Computed values

| Formula | Space group | System | Functional | Remark | Result |
|---|---|---|---|---|---|
| La2PtPdAsP | Cm, no. 8 | - | DFT (r2SCAN) | - | heat of formation -1.48 eV/atom |
| Ti2PdN (11-20) surface | R-3m, no. 166 | 8.8 Å thick layer | hybrid DFT (HSE06) | doubtful: it includes the strain energy of another functional's geometry | γ_surf 2.07 J/m² |
| Nb3Ru4Ga | R-3m | - | optPBE-vdW | - | density of states within about 0.4 eV of the Fermi energy 0.898 states/eV per atom |
| tungsten(VI) dichloride dioxide (WO2Cl2) | Cc, no. 9 | atomically thin sheet, N = 3 layers | HSE12s | doubtful | hole eff. mass (directional harmonic avg.) 1.884 m0 |
| BaVAs2O8 | C2/m, no. 12 | - | HSE12s | - | largest atomic spin magnetic moment 0.867 μ_B |
| K4TlInCl6 | C2/m, no. 12 | - | DFT (LDA) | - | ΔE_mix vs. Immm K2TlCl3 and Immm K2InCl3 -0.109 meV atom⁻¹ |
| Sc4Rh2CoZn | R-3m | La substituting for Sc (next to 1 Co, 4 Rh, 6 Sc and 3 Zn), 1 in 16 | hybrid DFT (HSE06) | - | substitution energy E_sub 1.44 eV |
| In3As2Sb | Cmc2_1, no. 36 | - | DFT (r2SCAN) | - | heat of formation -0.32 eV/atom |
| In5Al2Sb7 | P1, no. 1 | neutral In vacancy (site 3 of 3), supercell of 42 atoms | DFT (r2SCAN) | - | avg. 1NN radial relaxation around the defect (+ outward, − inward) -0.354 Å; largest host-atom relaxation distance 0.419 Å |
| Ca2Ir3Si | R-3m, no. 166 | Si-site Ni, 1 in every 4 substituted | DFT (LDA) | - | density of states within about 0.4 eV of the Fermi energy 0.668 states/eV per atom |
| CaAuAl2 | Cmcm, no. 63 | - | DFT (PBEsol) | - | Debye temperature from elastic constants 336.7 K |
| Li2Nb2Se3S | P3m1 | (11-20) surface, 6.9 Å film | MACE-MPA-0 (machine-learned potential) | - | γ_surf 0.97 J/m² |
| SrZnB2O5 | C2 | neutral H interstitial, 27-atom cell | DFT (r2SCAN) | - | largest host-atom relaxation distance 1.311 Å |
| Nb5Ga4 | P63/mcm | In substituting for Ga (9-fold site), 1 in 16 | hybrid DFT (HSE06) | - | density of states within about 0.4 eV of the Fermi energy 0.346 states/eV per atom |
| strontium tellurate (SrTeO4) | C2/c, no. 15 | (001) surface, 4.1 Å thick layer | N12 | - | γ_surf 0.44 J/m² |
| AuAg4In (100) surface | C2/m, no. 12 | 17.3 Å thick layer | DFT (r2SCAN) | - | average nearest-neighbor distance ⟨dNN⟩ 2.857 Å; film thickness measured between the outermost atomic centers 15.81 Å; minimum distance between any two atoms 2.830 Å |